DFT results

CuHfNiSn4Zr (space group Pmm2) was studied in MACE-MPA-0 (machine-learned potential), where its volume equals 20 Å³/atom.